Simulation summary

Within r2SCAN+D3(BJ), Zr2ScAs [Cmcm, #63] is found to have an atomic volume of 20.7 A^3/atom. Mg3Be2Se2Te3 [R3m, #160] (-2% biaxial strain in the (0001) plane) was studied in r2SCAN, where its atomic volume equals 25.6 A^3/atom.